DFT results

## δ′-Ti2N [I41/amd], Sb substituting for Ti, 1 in 20
PBEsol results
N(E) within ~0.4 eV of EF: 0.572 states/eV per atom

## hexagonal Ni3Sn, Li_Ni center, 1 in 18
SevenNet-0 (machine-learned potential) results
substitution energy E_sub: -0.34 eV

## Pd3Ni3Ag2Sn4 [P2/m], V_Ni^{×} center (11-fold site), 24-atom cell
PBEsol results
N(E) within ~0.4 eV of EF: 0.395 states/eV per atom

## MgCoGe [P4/nmm]
MACE-MPA-0 (machine-learned potential) results
E_form: -0.29 eV atom⁻¹